Calculated properties

With transition-state theory on rev-vdW-DF2//r²SCAN+rVV10 (no better than guessing on published processes), we obtain for the initial uptake of bis(ethylcyclopentadienyl)ruthenium with no inhibitor on bare Mo(110) versus methylated amorphous SiO2 (a model of SiOCH), with 2.8 Si-CH3 and 1.4 OH per nm² (precursor at 10 Pa) (remark: this method missed its lab check on sticking probabilities; first steps on ideal surfaces, not a film's selectivity; one patch of a glass that a learned potential made; the limits are for a further step that takes 1 s or no time; the slab may have a lower form; this approach missed its lab check on selectivity; uptake on Mo(110) may be too high; uptake on SiOCH may be too high) a lower bound on the base-10 logarithm of the uptake rate on Mo(110) relative to SiOCH at 150 °C of 19.1 and a maximum log10 ratio of uptake rates, Mo(110) over SiOCH, at 150 °C (upper bound) of 22.0.